DFT results

According to r²SCAN+rVV10, amorphous arsenic-tellurium-selenium (6 at.% As, 36 at.% Te and 58 at.% Se) (remark: a learned potential made the glass) has a gravimetric density of 4.906 g/cm³, a Young's modulus E of 15.7 GPa, an average CN of 2.16, an avg. bond length of 2.552 Å and an energy of formation from the elements of 0.0844 eV/atom.

According to r²SCAN+rVV10, amorphous germanium-silicon-tellurium-sulfur (5 at.% Ge, 14 at.% Si, 45 at.% Te and 36 at.% S) (remark: a learned potential made the glass) has a gravimetric density of 3.948 g/cm³, a Young's modulus E of 15.8 GPa, an average CN of 2.45, an avg. bond length of 2.419 Å and an energy of formation from the elements of -0.239 eV/atom.

At the r²SCAN+rVV10 level, amorphous arsenic-tellurium-selenium (18 at.% As, 33 at.% Te and 49 at.% Se) (remark: a learned potential made the glass) shows a gravimetric density of 4.908 g/cm³, a Young's modulus E of 16.4 GPa, an average CN of 2.28, an avg. bond length of 2.548 Å and an energy of formation from the elements of 0.0497 eV/atom.

At the r²SCAN+rVV10 level, amorphous silver-antimony-tellurium-selenium (7 at.% Ag, 20 at.% Sb, 23 at.% Te and 50 at.% Se) (remark: a learned potential made the glass) shows a gravimetric density of 5.518 g/cm³, a Young's modulus E of 20.4 GPa, an avg. bond length of 2.677 Å and an energy of formation from the elements of -0.0440 eV/atom.

According to r²SCAN, amorphous zirconium-tantalum-silicon-nitrogen (50 at.% Zr, 10 at.% Ta, 5 at.% Si and 35 at.% N) (remark: a learned potential made the glass) has a gravimetric density of 7.459 g/cm³ and an energy of formation from the elements of -1.14 eV/atom.

According to r²SCAN, zirconium-copper amorphous alloy (65 at.% Zr and 35 at.% Cu) (remark: a learned potential made the glass) has a gravimetric density of 7.070 g/cm³, an average CN of 12.2, an avg. bond length of 3.004 Å and an energy of formation from the elements of -0.00661 eV/atom.

At the r²SCAN level, amorphous tungsten-zirconium-nitrogen (59 at.% W, 26 at.% Zr and 15 at.% N) (remark: a learned potential made the glass) shows a gravimetric density of 13.48 g/cm³, an average CN of 11.5, an avg. bond length of 2.869 Å and an energy of formation from the elements of -0.0772 eV/atom.

At the r²SCAN+rVV10 level, a-Ti<sub>23.4</sub>Ba<sub>14.9</sub>O<sub>61.7</sub> (remark: a learned potential made the glass) shows a gravimetric density of 4.513 g/cm³, a Young's modulus E of 67.5 GPa, an average number of nearest neighbors per cation of 6.21, an avg. bond length of 2.351 Å and an energy of formation from the elements of -3.36 eV/atom.

According to r²SCAN, zirconium-lanthanum-boron amorphous alloy (55 at.% Zr, 25 at.% La and 20 at.% B) (remark: a learned potential made the glass) has a gravimetric density of 6.253 g/cm³, an average CN of 11.5, an avg. bond length of 3.162 Å and an energy of formation from the elements of -0.0173 eV/atom.

According to a learned potential, a-Al<sub>12.3</sub>Ta<sub>12.3</sub>La<sub>10.5</sub>O<sub>64.9</sub> has a specific mass of 6.112 g/cm³, an atomic number density of 72.82 atoms/nm³ and a coordination number averaged over all cations of 5.884.

According to r²SCAN+rVV10, amorphous Si80Mg20 oxynitride with 17% N (remark: a learned potential made the glass) has a gravimetric density of 2.576 g/cm³, a Young's modulus E of 95.6 GPa, an average number of nearest neighbors per cation of 4.10, an avg. bond length of 1.739 Å and an energy of formation from the elements of -2.58 eV/atom.

According to r²SCAN+rVV10, a-Zn<sub>26.3</sub>Ga<sub>10.1</sub>Hf<sub>7.4</sub>O<sub>56.2</sub> (remark: a learned potential made the glass) has a gravimetric density of 6.349 g/cm³, a Young's modulus E of 107 GPa, an average number of nearest neighbors per cation of 4.63, an avg. bond length of 1.990 Å and an energy of formation from the elements of -2.13 eV/atom.